Simulation summary

zinc-blende manganese telluride, (111) plane strained biaxially by +1.5%; DFT (LDA); density of states within about 0.2 eV of the Fermi energy 0.850 states/eV per atom; average band velocity magnitude at EF 2.717 10⁵ m/s; degree of spin polarisation around EF -43.49 %; largest local magnetic moment (spin contribution) 3.981 μB; MAE per atom (> 0 for easy axis) -0.068 meV/atom; magnetocrystalline anisotropy energy density (positive for an easy axis) -0.384 MJ/m³ [lab value: unstrained MnTe (NiAs type, P63/mmc): ordered moment = 5 μB (for Mn)]
C2H6Mg in P21/c, in the unit cell of C2H6Zn; GW (G₀W₀@HSE06); calculated bandgap 5.15 eV